DFT results

We ran r²SCAN on monoclinic La2O7Ti2 and found that its conduction-band polaron mass is 6.2 m₀ and its Fröhlich coupling constant α for holes is 5.71. We ran r²SCAN on Ru2SiZr (Fm-3m, cubic) and found that its conduction-band polaron mass is 0.66 m₀. When C24H20BCs (I-42m, tetragonal) is calculated with r2SCAN+rVV10 and r2SCAN, the conduction-band polaron mass is 3.0 m₀. When Sr4PtZr3O12 (P-1) is calculated with r²SCAN, the conduction-band polaron mass is 1.0 m₀. We ran r2SCAN+rVV10 and r2SCAN on O6S2Sr (R3, rhombohedral) and found that its conduction-band polaron mass is 2.5 m₀. When Ag2BaO4 (I41/a, tetragonal) is calculated with r²SCAN, the conduction-band polaron mass is 9.9 m₀. When O4PY (P21/c, monoclinic) is calculated with r²SCAN, the conduction-band polaron mass is 5.8 m₀. When I2O2Pb3 (Pnma, orthorhombic) is calculated with r2SCAN+rVV10 and r2SCAN, the conduction-band polaron mass is 1.2 m₀.